- isolated slab with 6 metal-atom layers built from bulk ferroelectric Pca21 ZrO2 in the (010) orientation, polar axis c, with 1 HCl taken up on each face per 27 Å² cell: one-shot HSE06 on r2SCAN+rVV10 orbitals and geometries (remark: not checked against measurements; sensitive to the arrangement of H) Δ(E_vac − E_VBM) relative to the bare film (bulk VBM, mean of the two faces) 0.63 eV
- isolated slab with 5 metal-atom layers built from bulk ferroelectric Pca21 HfO2 in the (111) orientation, polar axis c, with 1 NH3 taken up on each face per 45 Å² cell: one-shot HSE06 on r2SCAN+rVV10 orbitals and geometries (remark: not checked against measurements; sensitive to the arrangement of H) Δ(E_vac − E_VBM) relative to the bare film (bulk VBM, mean of the two faces) -1.33 eV